First-principles data

* Ga4AlP5 in Cm, -1% (001) biaxial strain: GFN1-xTB (tight binding) total energy per atom referenced to zero strain 1.753 meV atom⁻¹, ⟨σ_∥⟩ (tension positive) -1.276 GPa
* Zr3Si3N8 in Imm2: PET-OMat-S+D3(BJ) (machine-learned potential) (remark: without LO-TO splitting) top zone-centre optical mode 876 cm-1
* Hf3V2Te10 in P-3m1: PBE+D3(BJ) net spin moment 0.17 μB per atom
* WHfS3Se, freestanding sheet: HSE06 (remark: doubtful: this k-mesh is coarse for a metal) vacuum work function 6.27 eV
* CdHg2Te3 in C2, +1.5% uniaxial deformation along [100]: revPBE computed minimum direct band gap 0.879 eV
* rutile MgF2, -0.5% (001) biaxial strain: PBEsol minimum optical phonon frequency ω_min at the Γ point (imaginary modes negative) 79.93 cm-1, direction-averaged optical dielectric constant 2.001, n_∞ (orientational average) 1.415, double refraction (n_e − n_o) 0.011 [experiment: unstrained MgF2 (P42/mnm): size of the birefringence = 0.012 (single crystal, green light, optically positive); unstrained MgF2 (rutile, P42/mnm): electronic permittivity = 1.9, refractive index = 1.378]
* B2 LiAg: PBEsol (remark: doubtful) ρ_calc 6.373 g/cm3 [experiment: density = 5.99 g/cm³ (CsCl type)]
* Sn3GeSi2N8 in Pm, -1% (100) biaxial strain: LDA effective mass of electrons 0.26 mₑ
* In5GaAs6 in P-4m2, at p = 0.5 GPa: LDA atomic volume 26.2 A^3/atom
* AuAg2Sn in Pmm2: SCAN computed band-gap energy 0.00 eV
* In3Ag5O4 in C2/m, at 12 GPa: PBEsol atomic volume 16.1 A^3/atom
* Pt2Pd2GeSi3 in Pm, -4.5% (001) biaxial strain: PBE density of states within about 0.2 eV of the Fermi energy 0.303 states/eV per atom
* cubic Y2O3, +1.2% (001) biaxial strain: r2SCAN ρ_calc 4.963 g/cm3, average nearest-neighbour interatomic distance 2.261 Å, minimum distance from Y to its nearest neighbors 2.255 Å, longest Y bond length in the first coordination shell 2.348 Å, ε_⊥ (normal to the (001) plane) -1.231 % [experiment: unstrained Y2O3 (cubic, Ia-3): density = 5.03 g/cm³ (X-ray density)]
* Al3BN4 in Cm: PBEsol computed minimum direct band gap 3.853 eV
* Hg4ZnS5 in R3m, -0.8% (10-10) biaxial strain: PBE ε_⊥ (normal to the (10-10) plane) 0.882 %
* MgCo6Si4Ge2 in P3m1: BLYP density of states within about 0.4 eV of the Fermi energy 0.486 states/eV per atom